We ran DFT-PBE on DyFeSb3 in P6_3/mmc and found that its lattice constant a is 7.771 Å and its lattice constant c is 4.821 Å.

When ordered Ge0.5Si0.5O2 in Cmmm ((001) in-plane biaxial strain of +3%) is calculated with DFT-PBEsol, the longest distance from Si to its first shell of neighbours is 1.871 Å and the strain normal to the (001) plane is -1.539 %.